Simulation summary

| crystal | system | functional | result |
|---|---|---|---|
| polar Pca2₁ orthorhombic Hf$_{0.5}$Zr$_{0.5}$O$_{2}$ | film orientation (101), +1% biaxial strain, Hf$_{16}$Zr$_{16}$O$_{64}$ simulation cell, one quasi-random structure | r2SCAN+rVV10 | ECN of Hf 6.8; average bond length of Hf 2.139 Å; ECN of Zr 6.7; average bond length of Zr 2.151 Å; ECN of O 3.4; average bond length of O 2.144 Å |
| antipolar o-phase of HfO$_{2}$ with space group P 2_1/b 2_1/c 2_1/a (Pbca) | at the equilibrium lattice parameters | r2SCAN+rVV10 | ECN of Hf 6.9; average bond length of Hf 2.134 Å; ECN of O 3.5; average bond length of O 2.132 Å |